{"formula": "C", "sg": "Fd-3m", "case": "Be on C's site next to a vacancy of C, charge +1, spin 1/2, about Cs symmetry", "xc": "hybrid DFT (HSE06)", "remark": "may not be the lowest state of this charge", "net spin magnetization summed over all Be sites [electrons]": 0.13, "net spin magnetization summed over all C sites [electrons]": 0.87}
{"formula": "alpha-GaN", "case": "zinc–beryllium defect pair (Zn_Ga–Be_Ga), charge state -1, total spin 1/2, approximate point group C1", "xc": "r2SCAN on HSE06 geometries", "net spin magnetization summed over all Be sites [electrons]": -0.01, "net spin magnetization summed over all Ga sites [electrons]": -0.01, "net spin magnetization summed over all N sites [electrons]": 0.97, "net spin magnetization summed over all Zn sites [electrons]": 0.04}